Calculated properties

SiH2(NEt2)2 adsorbed on Si(111), with one H on each top Si atom (molecular adsorbate, areal density 0.65 nm⁻²) was studied in RPBE-D3//r²SCAN+rVV10 (remark: not checked against measurements), where its adsorption energy (negative if bound) equals -0.54 eV.

HCl on an otherwise clean Ru(0001) surface (molecular adsorbate, areal density 0.99 nm⁻²) was studied in RPBE (remark: the same calculation in r2SCAN+rVV10 missed its lab check; at best metastable, as a reacted form is lower in r2SCAN+rVV10), where its adsorption energy (negative if bound) equals -0.03 eV.

Within rev-vdW-DF2, CN-precovered Rh(111) (2.0 CN per nm²) with adsorbed PF3 (1.01 nm² of surface per periodic cell) (remark: this method missed its lab check on clean surfaces) is found to have an adsorption energy (negative if bound) of -1.79 eV and a change in adsorption energy from the clean surface (positive if weaker) of 0.03 eV.

Within r²SCAN+rVV10//rev-vdW-DF2, Cu(111) with adsorbed SiCl3CH3 (remark: the same calculation in rev-vdW-DF2 missed its lab check) is found to have an adsorption energy (negative if bound) of -0.54 eV and a formation energy (against CH4(g), SiH4(g), HCl(g) and H2(g)) of -3.03 eV.

Within RPBE//rev-vdW-DF2, cyclo-[CH(SiI3)CHCHCHCH] on Si-terminated TaSi2(10-12) (remark: the same calculation in rev-vdW-DF2 missed its lab check) is found to have an adsorption energy (negative if bound) of 0.14 eV and a formation energy (against HI(g), SiH4(g), CH4(g) and H2(g)) of 5.01 eV.

Within ωB97M-V//r²SCAN+rVV10, NF3 on the bare p(2×2)-reconstructed Ge(100) surface with buckled dimers (molecular adsorbate, areal density 0.78 nm⁻²) (remark: the same calculation in r2SCAN+rVV10 missed its lab check; at best metastable, as a reacted form is lower in r2SCAN+rVV10) is found to have an adsorption energy (negative if bound) of -0.31 eV.

Within rev-vdW-DF2, N2 adsorbed on Ru/Si-terminated CsCl-type RuSi(110) (remark: this method missed its lab check) is found to have an adsorption energy (negative if bound) of -0.55 eV and a formation energy (against NH3(g) and H2(g)) of 1.14 eV.

SiMe3(OH) adsorbed on fluorinated α-Al2O3(0001), with 15.3 bridging F per nm² (molecular adsorbate, areal density 0.73 nm⁻²) was studied in rev-vdW-DF2//r²SCAN+rVV10 (remark: not checked against measurements), where its adsorption energy (negative if bound) equals -0.31 eV.

Within r²SCAN+rVV10//rev-vdW-DF2, BH2OC(CH3)(CHC(CH3)(O)) adsorbed on Mo(111) (remark: the same calculation in rev-vdW-DF2 missed its lab check) is found to have an adsorption energy (negative if bound) of -3.48 eV and a formation energy (against BH3(g), H2O(g), CH4(g) and H2(g)) of 0.77 eV.

atomic H adsorbed on hydroxylated MgO(111), with 13.1 bridging OH per nm² (coverage of 1.09 nm⁻²) was studied in r²SCAN+rVV10 (remark: not checked against measurements; the program warned about an electronic state; a self-trapped state could be lower; the gap nearly closes, so it's sensitive to the cell and method), where its adsorption energy (negative if bound) equals -0.37 eV and its adsorption energy (against half a free H2 molecule) equals 1.96 eV.

SiH4 adsorbed on OH-terminated amorphous HfO2 (6.7 OH nm⁻²) (molecular adsorbate, areal density 0.84 nm⁻²) was studied in RPA+rSE@PBEsol//r²SCAN+rVV10 (remark: not checked against measurements; one small patch, and a learned potential made the glass), where its adsorption energy (negative if bound) equals -0.41 eV.

Within rev-vdW-DF2, NMe3 adsorbed on bare TiN(100) (molecular adsorbate, areal density 0.86 nm⁻²) (remark: the same calculation in r2SCAN+rVV10 missed its lab check) is found to have an adsorption energy (negative if bound) of -0.97 eV.

RuCp2 adsorbed on hydroxylated β-Ga2O3(010), with 5.8 terminal OH and 5.8 bridging OH per nm² (molecular adsorbate, areal density 0.73 nm⁻²) was studied in HSE06-D3//r²SCAN+rVV10 (remark: not checked against measurements), where its adsorption energy (negative if bound) equals -0.87 eV.

Within HSE06-D3//r²SCAN+rVV10, TiCl4 on unpassivated GaSb(110) (molecular adsorbate, areal density 0.63 nm⁻²) (remark: the same calculation in r2SCAN+rVV10 missed its lab check) is found to have an adsorption energy (negative if bound) of -1.15 eV.

Within RPA+rSE@PBEsol//r²SCAN+rVV10, EtSH adsorbed on α-cristobalite SiO2(101) with 4.9 single silanols per nm² (molecular adsorbate, areal density 0.61 nm⁻²) (remark: the same calculation in CCSD(T)-corrected RPA+rSE missed its lab check) is found to have an adsorption energy (negative if bound) of -0.58 eV.

Within r²SCAN+rVV10, H2O on unpassivated InP(110) (molecular adsorbate, areal density 0.68 nm⁻²) (remark: this method missed its lab check) is found to have an adsorption energy (negative if bound) of -0.99 eV.